- Ta4W [C2/m]: DFT-r2SCAN average Ta-site bond length (8 nearest neighbors) 2.844 Å
- MnSe5Ta [P2_1/m]: r²SCAN+rVV10 (remark: not the ground state) average Ta-site bond length (8 nearest neighbors) 2.666 Å